{"compound": "zircon-type ZrSiO4", "system": "Y(Zr)-V(O) complex, charge state -1", "method": "r2SCAN", "remark": "such values missed their lab check, which had only other elements", "initial-state Zr 3d core-level binding energy shift relative to the pristine crystal for an atom 2.9 Å from the defect center [eV]": -0.45}
{"compound": "monoclinic ZrO2", "space_group": "P21/c", "system": "Sc(Zr)-H(i) complex, charge state 0", "method": "r2SCAN", "remark": "such values missed their lab check, which had only other elements", "initial-state Zr 3d core-level binding energy shift relative to the pristine crystal for an atom 2.9 Å from the defect center [eV]": 0.07, "initial-state Zr 3d core-level binding-energy shift relative to the perfect crystal (single atom 3.3 Å from the defect center, lower value of the 2 inequivalent sites at that distance) [eV]": -0.05, "Zr 3d BE shift vs. defect-free bulk in the initial-state approximation (single atom 3.3 Å from the defect centre, higher-valued of 2 environments at this distance) [eV]": 0.20}